DFT results

Q: What does r²SCAN give for A15 IrNb₃ (310)?
A: The surface energy is 2.84 J/m^2.

Q: What does r2SCAN+rVV10 give for GeInS₃ (0001) [R-3, no. 148]?
A: The surface energy is 0.15 J/m^2.

Task: estimate the r2SCAN+rVV10 result for Cs₂Se₄Si (31-2) [C2/m, no. 12].
Answer: surface energy 0.28 J/m^2

Q: What does r²SCAN give for CaGa₂Se₄ (113) [Fddd, no. 70]?
A: The surface energy is 0.43 J/m^2.